crystal, symmetry, system, theory, surface formation energy [J/m2]
tetragonal AgCu2PSe4(100) surface, #121, 14.3 Å film, PBEsol, 0.5